Simulation summary

Crystal	Space group	System	Functional	Remark	Surface energy [J/m²]
tetragonal Mg3Rh2Cu	P4/mmm, tetragonal	(110) facet, 8.9 Å thin film	PET-OMAD-S (machine-learned potential)	-	1.4
orthorhombic Sr2CeO4 (distrontium cerate)	Pbam, orthorhombic	(100) facet, 12.1 Å thin film	r2SCAN+D3(BJ)	doubtful: it includes the strain energy of another functional's geometry	1.4
monoclinic Be2Zn3SSe4	Cm, monoclinic	(010) facet, 5.7 Å thin film	GGA-PBEsol	-	0.5
trigonal Ti3MoAl2	P-3m1, trigonal	(11-20) facet, 8.9 Å thin film	LDA	doubtful: it includes the strain energy of another functional's geometry	2.5
NiAl	P3m1	(11-20) surface, 8.2 Å film	EAM (force field)	-	1.6
GaAl2P2Sb	I-4m2	(100) surface, 4.0 Å film	HSE06	doubtful: it includes the strain energy of another functional's geometry	0.6
CaAuSb	P63mc	(11-20) surface, 9.3 Å film	HSE06	doubtful: it includes the strain energy of another functional's geometry	0.7
MgCuZn2Se4	I-42m	(100) surface, 11.2 Å film	HSE06	doubtful: it includes the strain energy of another functional's geometry	0.3
orthorhombic Ti3CN2	Cmcm, orthorhombic	(110) facet, 8.0 Å thin film	N12	doubtful: it includes the strain energy of another functional's geometry	2.1
hexagonal Ta4C2SbAs	P-6m2, hexagonal	(11-20) facet, 6.6 Å thin film	HSE06	doubtful: it includes the strain energy of another functional's geometry	2.2
orthorhombic ordered Hf1.5Zr0.5Co	Pmc21, orthorhombic	(110) facet, 11.4 Å thin film	PET-OMat-S (machine-learned potential)	-	1.8
NbMoSi	Pnma	(001) surface, 8.0 Å film	r2SCAN+rVV10	-	2.8
orthorhombic YLuS3	Cmcm, orthorhombic	(110) facet, 3.6 Å thin film	HSE06	-	0.9
Zr2Mo2C3	R3m	(11-20) surface, 7.9 Å film	r2SCAN+SOC	doubtful: it includes the strain energy of another functional's geometry	2.5
MgCN2	P63/mmc	(11-20) surface, 6.5 Å film	r2SCAN+rVV10	-	0.9
tetragonal Ba2Ag	I4/mmm, tetragonal	(100) facet, 12.2 Å thin film	HSEsol+SOC	doubtful: it includes the strain energy of another functional's geometry	0.5